{"compound": "K2CrO2", "space_group": "Immm, no. 71", "method": "DFT-r2SCAN", "calculated least direct gap [eV]": 1.41}